Simulation summary

crystal; symmetry; system; functional; calculated electronic band gap [eV]
indium gallium aluminum phosphide (In2GaAl2P5); Cm; under biaxial strain of +0.75% in the (100) plane; GGA-PBEsol; 1.46